orthorhombic BaF₂ (Pnma)
functional: HSE06
theoretical electronic band gap: 9.12 eV
experiment: BaF2 (Fm-3m): band gap 10.5 eV

La₄IrSn₂ (C2/m)
functional: r²SCAN
intensity reflection coefficient at 450 nm: 46 %
intensity reflection coefficient at 550 nm: 46 %
intensity reflection coefficient at 633 nm: 51 %
intensity reflection coefficient at 650 nm: 51 %